## monoclinic RaFeO$_3$ (C2/m)
r2SCAN+U results
density: 7.67 g/cm³
energy above competing phases: 55 meV/atom

## NaTaO3 (Cmcm)
r2SCAN meta-GGA results
density: 7.11 g/cm³
energy above competing phases: -53 meV/atom
cohesive energy: 6.41 eV/atom
experiment: NaTaO3 (perovskite type, Pnma): density 7.119 g/cm³ (X-ray cell volume)

## BaGaAlTe4 (P4/nbm)
G0W0 with spin-orbit coupling results
calculated band gap: 1.91 eV

## tetragonal KPt$_4$Ge$_2$ (I4$_1$/amd)
r2SCAN meta-GGA results
calculated band gap: 0.00 eV

## monoclinic Ti$_4$W$_3$Os$_5$Si$_6$ (C2)
DFT (PBE) results
energy of formation: -0.55 eV/atom

## LiTl2MoF6 (Fm-3m)
r2SCAN+U results
density: 7.11 g/cm³
energy above competing phases: -14 meV/atom

## KBF4 (P-3m1)
HSE06 hybrid DFT results
calculated band gap: 10.28 eV

## orthorhombic TiMn$_6$Ge$_6$ (Immm)
DFT (PBE) results
largest atomic moment: 2.08 μB
magnetisation: 0.78 T
size of the spin polarisation at Fermi level: 16 %
lead of parallel spins over the best other order: 42 meV per magnetic atom

## monoclinic CsSr$_2$ReO$_6$ (Pc)
r2SCAN meta-GGA results
net moment: 0.00 μB/atom

## tetragonal BeMnF$_4$ (I-42m)
r2SCAN+U results
energy of formation: -3.18 eV/atom

## tetragonal Li$_2$SrGe$_2$ (I4/mmm)
r2SCAN meta-GGA results
density: 3.75 g/cm³
energy above competing phases: 29 meV/atom
cohesive energy: 3.05 eV/atom
states at Fermi level: 0.34 per eV per atom

## RbLiZnSe2 (I-4m2)
HSEsol results
net moment: 0.00 μB/atom

## tetragonal Gd$_2$MgGe$_2$ (P4/mbm)
DFT (PBE) results
calculated band gap: 0.00 eV

## KAgPO4 (#15)
r2SCAN meta-GGA results
net moment: 0.00 μB/atom

## orthorhombic Cu$_2$MnO$_4$ (Cmmm)
r2SCAN meta-GGA results
net moment: 0.14 μB/atom

## tetragonal LiNi$_2$Zn$_5$ (P4/mmm)
r2SCAN meta-GGA results
energy of formation: -0.18 eV/atom

## NiAuF6 (P-1)
r2SCAN+U results
calculated least direct gap: 0.94 eV

## C2N2SF2 (P21/m)
r2SCAN+D4 results
density: 1.75 g/cm³

## TiI2F2 (#139)
r2SCAN+rVV10 results
net moment: 0.00 μB/atom

## tetragonal Na$_2$PtH$_4$ (I4/mmm)
r2SCAN meta-GGA results
density: 4.53 g/cm³
energy above competing phases: -33 meV/atom
cohesive energy: 2.90 eV/atom

## orthorhombic Lu$_3$Ni$_2$TaO$_9$ (P2$_1$2$_1$2$_1$)
r2SCAN+U results
calculated least direct gap: 3.38 eV

## TlCuFe2S4 (#91)
a test of r2SCAN+rVV10's magnetic order (no splitting calculated) results
mean altermagnetic splitting in HSE06: 0.000 eV

## BeCO3 (P42/mnm)
r2SCAN meta-GGA results
density: 1.93 g/cm³
energy above competing phases: 48 meV/atom
cohesive energy: 6.00 eV/atom

## monoclinic Mg$_3$H(BH$_4$)$_5$ (Cc)
a fit to the RPA's screening (on r2SCAN's bands) results
inverse range of the screening: 1.20 Å⁻¹